First-principles data

Formula  Symmetry  Functional  Result
SrCaIr2  Amm2  DFT-r2SCAN  resistivity times mean free path along worst axis 32.6 ×10⁻¹⁶ Ω m²
Ba2Ir3As4  Fmmm  DFT-r2SCAN  resistivity times mean free path along worst axis 48.9 ×10⁻¹⁶ Ω m²
Ce1 O12 Sr3 Ti4  Pm, no. 6  r2SCAN+U  resistivity times mean free path along worst axis 43.4 ×10⁻¹⁶ Ω m²; spin polarisation of current 100 %
Ba2MgPt2  Immm  DFT-r2SCAN  resistivity times mean free path along worst axis 22.2 ×10⁻¹⁶ Ω m²
Ag1 Co4 Ti5  P4/mmm, no. 123  DFT-r2SCAN  resistivity times mean free path along worst axis 23.1 ×10⁻¹⁶ Ω m²; spin polarisation of current 59 %
Al1 Mo4 V1  C2/m, no. 12  DFT-r2SCAN  resistivity times mean free path along worst axis 16.2 ×10⁻¹⁶ Ω m²
La2 Ru1 Zn3  R-3m, no. 166  DFT-r2SCAN  resistivity times mean free path along worst axis 15.0 ×10⁻¹⁶ Ω m²
Ca2 Pt4 Si3 Zn1  P-4m2, no. 115  DFT-r2SCAN  resistivity times mean free path along worst axis 25.8 ×10⁻¹⁶ Ω m²
Al1 Hf2  I4/mcm, no. 140  DFT-r2SCAN  resistivity times mean free path along worst axis 19.5 ×10⁻¹⁶ Ω m²
CaRuGa5  P4/mmm  DFT-r2SCAN  resistivity times mean free path along worst axis 17.5 ×10⁻¹⁶ Ω m²
SrRu2Zn2C  P4/mmm  DFT-r2SCAN  resistivity times mean free path along worst axis 28.6 ×10⁻¹⁶ Ω m²
Sc6As3P2S  C2/m  DFT-r2SCAN  resistivity times mean free path along worst axis 38.2 ×10⁻¹⁶ Ω m²
La2Ir4ZnSi3  P-4m2  DFT-r2SCAN  resistivity times mean free path along worst axis 21.6 ×10⁻¹⁶ Ω m²
Pt6 Sc1 Y1  P4/mmm, no. 123  DFT-r2SCAN  resistivity times mean free path along worst axis 12.8 ×10⁻¹⁶ Ω m²
La1 Ni3  R-3m, no. 166  DFT-r2SCAN  resistivity times mean free path along worst axis 23.5 ×10⁻¹⁶ Ω m²; spin polarisation of current 16 %
Na1 S2 Yb1  R-3m, no. 166  DFT-r2SCAN  resistivity times mean free path along worst axis 369 ×10⁻¹⁶ Ω m²